Calculated properties

| crystal | system | theory | remark | segregation energy from the film's middle (negative if favorable) [eV per In] |
|---|---|---|---|---|
| slab model of the tetragonal HfO2 (101) surface (P42/nmc, free-standing, 6 cation layers) | indexed to lattice parameters 3.6, 3.6 and 5.2 Å, clean slab, each 45 Å² surface cell containing 1 O vacancy and 2 In on second-cation-layer Hf sites | PBEsol on r²SCAN+rVV10 geometries | the same calculation in r2SCAN+rVV10 missed its lab check; the doped film is only metastable; the doped film is only metastable with the dopants in the middle | -0.758 |